DFT results

compound; space group; case; method; remark; result
monoclinic ZrO2; #14; N-Ca pair (N(O)–Ca(Zr)), charge +2, spin 1/2, on the O site with 3 Zr at a mean 2.09 Å, about C1 symmetry, nucleus: Ca with 6 O at 2.17 to 2.37 Å and 1 N at 2.94 Å, part of the defect, 2.94 Å from the atom with the most spin; DD-PBE0 on HSE06 geometries; the isotropic part lacks core polarization; "isotropic ⁴³Ca hyperfine coupling a 0.48 MHz; anisotropic ⁴³Ca hyperfine constant b (A∥ = a + 2b) -0.17 MHz"
amorphous In-Ga-Zn oxide (In:Ga:Zn = 1:2:1); -; "O atom (neighbours Ga at 1.94 Å (which has 5 O), Ga at 1.98 Å (5 O), Zn at 1.99 Å (4 O), Zn at 2.48 Å (4 O); 2.53 Å from the defect) at an O vacancy (charge 0; the missing O was bonded to 1 In and 2 Zn; nearest metals Zn at 1.6 Å, In at 1.6 Å, Zn at 1.9 Å, Ga at 3.4 Å and Ga at 3.6 Å), 1 eV broadening, energy scale calibrated to ZnO's measured peak"; r2SCAN with half a core hole; "such values missed their lab check; a learned potential made the glass"; "O K-edge XANES onset energy at σ = 0.25 Mb 531.73 eV; O K-edge absorption centroid position in the 528–548 eV window 538.53 eV; O K-edge XAS peak position (1st of 3 peaks) 535.5 eV; position of the 2nd of 3 oxygen K-edge absorption peaks 540.1 eV; photon energy at the 3rd of 3 O K-edge absorption maxima 542.6 eV"
bare β-Si3N4(0001); -; reaction ZrCp(NMe2)3 → Zr(C5H5)(NMe2)2* + NMe2* (dissociative adsorption), computational cell spanning 1.50 nm^2; RPBE//r2SCAN+rVV10; not checked against measurements; "initial-state adsorption energy ΔE_ads (negative if energetically favourable) -2.69 eV; E_rxn of the product vs. separated reactants -1.76 eV"
In-Zn-O in the amorphous phase (In:Zn at. ratio 1:2); -; "Zn atom (bonded to 4 O; 3.98 Å from the defect) at an O vacancy (charge +2; the missing O was bonded to 2 In and 2 Zn; nearest metals In at 2.4 Å, Zn at 2.5 Å, Zn at 2.7 Å, In at 2.8 Å and Zn at 2.9 Å)"; DFT (r2SCAN); "not checked against measurements; a learned potential made the glass; includes a lasting rearrangement of the glass; without the cell's charged background, about 0.2 eV higher per unit of positive charge; with the core hole its sign may differ"; "initial-state Zn 1s core-level shift (CLS) from the mean Zn binding energy in the defect-free film 0.40 eV; initial-state contribution to the Zn 1s binding energy shift, referenced to the same atom with no defect present 0.30 eV"
Cl transfer to the surface (Ti(CH3)Cl3* → Ti(CH3)Cl2* + Cl*) on the Al-terminated Al3Ti(110) slab with a preadsorbed Ti layer of 17.9 atoms nm⁻²; -; periodic surface cell of 1.4 square nanometres; optB88-vdW//rev-vdW-DF2; "the same calculation in rev-vdW-DF2 missed its lab check on clean surfaces' barriers; the surface itself rearranges; the program warned about an electronic state; the clean surface was searched harder than the layer"; transition-state destabilisation relative to the clean surface, both energies referenced to the gas (positive = less stable) -4.55 eV
Al(C2H5)2(acac) adsorbed on Al/Cu-terminated η2-CuAl(001) (axes b < c < a); -; acac: acetylacetonate; optB88-vdW//rev-vdW-DF2; the same calculation in rev-vdW-DF2 missed its lab check; "ΔE_ads (negative for stable adsorption) -2.52 eV; formation energy referenced to solid Al and gas-phase CH4, H2O and H2 3.32 eV"
dissociation of adsorbed MoO2I2 into adsorbed MoOI2 and O on CO-precovered Mo(110) (10.7 CO per nm²); -; periodic surface cell of 1.12 square nanometres; rev-vdW-DF2; the saddle has no imaginary mode on a rigid slab; "length of the breaking Mo-O bond in the transition state 3.14 Å; q_Bader(ads) at the TS -0.94 e; ZPE(TS) − ZPE(reactant state) -0.01 eV"
vacancy-compensated Y-doped Pca2₁ HfO2, Y on 6.25% of cation sites and vacancies on 1.56% of O sites; -; biaxially strained (0%) (001) film, single Hf30Y2O63 SQS, coherent polarization reversal through the tetragonal structure; DFT (PBEsol); "not checked against measurements; the tetragonal structure is no minimum here, so the path may pass by others"; "ferroelectric switching barrier 65.8 meV per formula unit; ΔE(reversed − initial), same dopant site occupancy 15.9 meV per formula unit; half the switched polarization along c 49.5 μC cm⁻²"
Al2O3/In0.5Ga0.5As(110); -; "Ga atom (bonded to 3 As at 2.40 to 2.42 Å; 2.6 Å from the defect's centre; 1.4 Å into the In0.5Ga0.5As from the interface) at an As dangling bond (backed by two Ga and one In) with added F (charge 0; 0.9 Å into the In0.5Ga0.5As from the interface) in a stack"; r2SCAN ΔSCF on HSE06 geometries; "atoms' shifts narrowly missed their lab check; one small model of the interface; the alloy is an ordered stand-in"; Ga 2p BE shift vs. the same atom without the defect -0.15 eV
Si(001)–SiO2 interface; -; "Si atom (bonded to 1 F at 1.61 Å and 3 Si at 2.34 to 2.42 Å; bonded to the added F; 0.7 Å into the Si from the interface) at a Si dangling bond (backed by three Si, a model of the Pb1 centre) with added F (charge 0; at the interface) in a stack"; PBEsol ΔSCF on HSE06 geometries; "atoms' shifts narrowly missed their lab check; one small model of the interface; the frozen core made Si's shifts 12% too large in test molecules"; "Si 2p BE shift vs. the same atom without the defect 0.93 eV; Si 2p core-level shift in the initial-state approximation, with respect to the same atom in the absence of the defect 0.82 eV; screening part of the defect-induced Si 2p core-level shift (same atom, with vs. without the defect) 0.11 eV"
threefold-coordinated Si atom with one dangling bond and three Si neighbours, near the interface between HfSiO4 and Si(001); -; 0.5 Å into the Si from interface 2, the lower (001) face of Si against HfSiO4, total charge 0, reaction: Si• + HCl → Si-Cl + H; hybrid DFT (HSE06); "one path at one site in one model; not checked against measurements"; reaction energy for infinitely separated reactants and products 0.73 eV
homogeneous gas reaction CrO2Cl2 + CH3 → CrO2Cl + CH3Cl (abstraction route); -; -; ωB97X-D3(BJ); -; "entropy of reaction at 298 K and 1 bar 28.8 J/(mol K); ZPE correction to ΔH_rxn 13.9 kJ/mol"
a-In–Ga–Zn–O with cation ratio In:Ga:Zn = 3:2:1; -; "O atom (bonded to 2 In and 2 Ga; 3.35 Å from the defect) at an O vacancy (charge +2; the missing O was bonded to 1 In, 1 Ga and 2 Zn; nearest metals In at 2.2 Å, Zn at 2.3 Å, Ga at 2.5 Å, Zn at 2.6 Å and In at 3.6 Å)"; LAK on r2SCAN geometries; "such values missed their lab check; a learned potential made the glass; includes a lasting rearrangement of the glass"; ¹⁷O QCC (C_Q) 2.87 MHz
amorphous In2O3 (a-In2O3); -; "In atom (bonded to 5 O; 3.30 Å from the defect) at an O vacancy holding two H (charge 0; as two H on metals; the missing O was bonded to 4 In; nearest metals In at 2.1 Å, In at 2.2 Å, In at 2.4 Å, In at 2.9 Å and In at 3.9 Å)"; DFT (r2SCAN); "such values missed their lab check, which had only other elements; a learned potential made the glass"; "¹¹⁵In NQCC (C_Q) -120 MHz; η (EFG) 0.82"
bare W(110); -; Ta atom (bonded to 5 N, and to 3 W of the surface) of intact adsorbed Ta(NMe2)5, coverage 0.88 per nm²; r2SCAN ΔSCF on r2SCAN+rVV10 geometries; "its lab check passed, but had no case like this; partly dissociated, with a bond stretched by over 18%; its calibration, in a metal, may not carry over; at best metastable, as a reacted form is lower; less sure for a transition metal in a compound"; Ta 4f7/2 core-level binding energy (CLBE, Fermi-level reference, aligned to one measured peak) 23.90 eV
SiMe4 adsorbed on bare TiN(111), ending in Ti; -; coverage 1.08 per nm², intact; r2SCAN+rVV10; "the slab's magnetism is unchecked; the slab's magnetism is probably much exaggerated; at best metastable, as a reacted form is lower in r2SCAN+rVV10"; "minimum C-Ti distance between adsorbate C and surface Ti 2.50 Å; minimum H-Ti distance between adsorbate H and surface Ti 2.11 Å; largest-magnitude change in C-H bond length on adsorption (signed) 0.086 Å; largest-magnitude change in Si-C bond length on adsorption (signed) 0.031 Å"